First-principles data

a free-standing (100) slab of polar orthorhombic (Pca21) ZrO2 with 6 cation layers (polar c axis, 1 O adsorbed as peroxide per 26 Å² cell on each surface) was studied in HSE06 on r2SCAN+rVV10 geometries (remark: this method missed its lab check; it may have no barrier to the lower form; only metastable; the k-mesh can miss a band edge), where its ionisation energy from the bulk band edge (mean of both faces) equals 8.45 eV.

a substrate-free HfO2 film 6 cation layers thick, cut parallel to the (001) plane of the monoclinic P21/c crystal (26 Å² surface cell, 1 NH3 added to each of the top and bottom faces) was studied in one-shot HSE06 on r2SCAN+rVV10 orbitals and geometries (remark: not checked against measurements; sensitive to the arrangement of H; the k-mesh can miss a band edge), where its higher of the two faces' vacuum levels minus the valence band edge energy equals 6.78 eV, its surface ionization potential on the side where the vacuum level lies lower equals 6.61 eV, its electron affinity χ on the side with the higher vacuum level equals 1.43 eV, its electron affinity of the surface with the lower vacuum level equals 1.25 eV and its calculated E_g (counting any surface states) equals 5.3 eV.

a free-standing (111) slab of polar orthorhombic (Pca21) Hf0.5Zr0.5O2 with 8 cation layers (adsorbed OH⁻/H⁺ pairs at 1 per 45 Å² (anion on the positive face, cation on the negative), alternately stacked Hf and Zr planes, polar direction parallel to c) was studied in r2SCAN+rVV10 (remark: not checked against measurements; sensitive to the arrangement of H; the k-mesh can miss a band edge), where its ionization potential (IP) on the positive-polarization side equals 6.58 eV, its ionization potential (IP) of the negative polar face equals 5.78 eV, its EA (positive polar face) equals 2.68 eV, its electron affinity (negative polarization face) equals 1.88 eV and its calculated E_g (counting any surface states) equals 3.9 eV.